Calculated properties

1. Ta3O8 [Pmc21], (1 0 1) face: r²SCAN surface energy 0.73 J/m2